Q: What does r2SCAN meta-GGA give for CeIrPt₂B [P4mm, no. 99]?
A: The G is 67 GPa and the tensile modulus is 181 GPa.

Task: estimate the r²SCAN+rVV10 result for KTaCl₆ (potassium hexachlorotantalate(V)) [C2/c, no. 15].
Answer: G 8 GPa and tensile modulus 21 GPa

Task: estimate the r2SCAN meta-GGA result for BaCrN₂ [Cmce, no. 64].
Answer: G 26 GPa and tensile modulus 71 GPa

Q: What does GGA-PBEsol give for ScRu₃Al₂ [P3̄m1, no. 164]?
A: The G is 84 GPa and the tensile modulus is 221 GPa.

Task: estimate the r2SCAN meta-GGA result for Ta₄Nb₄W [I4/mmm, no. 139].
Answer: G 56 GPa and tensile modulus 152 GPa

Task: estimate the r2SCAN meta-GGA result for CoNiSi₄ [R3̄m, no. 166].
Answer: G 87.7 GPa and tensile modulus 228 GPa

Task: estimate the r²SCAN+U result for Cu2CoO4 [Fd-3m].
Answer: G 66 GPa and tensile modulus 177 GPa

Task: estimate the r2SCAN meta-GGA result for NaPt₅Be₄ [Pmmm, no. 47].
Answer: G 36 GPa and tensile modulus 93 GPa

Task: estimate the r2SCAN meta-GGA result for antiperovskite Ce3AlN [Pm-3m].
Answer: G 47 GPa and tensile modulus 113 GPa

Q: What does r²SCAN+rVV10 give for Y₂O₂Se (yttrium oxyselenide) [P3̄m1, no. 164]?
A: The G is 69 GPa and the tensile modulus is 174 GPa.

Q: What does r2SCAN meta-GGA give for Ti₃VC₂Sb₂ [P3m1, no. 156]?
A: The G is 78 GPa and the tensile modulus is 200 GPa.

Task: estimate the r2SCAN meta-GGA result for double perovskite Ca₂ScTaO₆.
Answer: G 98 GPa and tensile modulus 247 GPa

Q: What does r2SCAN meta-GGA give for HfNi₂B₂ [I4/mmm, no. 139]?
A: The G is 158 GPa and the tensile modulus is 392 GPa.

Task: estimate the r²SCAN+U result for Li₄CrSbO₆ [C2, no. 5].
Answer: G 72 GPa and tensile modulus 176 GPa

Task: estimate the r2SCAN meta-GGA result for Mn₃Fe₁₃ [Amm2, no. 38].
Answer: G 64 GPa and tensile modulus 165 GPa

Q: What does r²SCAN+rVV10 give for pseudobrookite-type Sc₂TiO₅?
A: The G is 69 GPa and the tensile modulus is 184 GPa.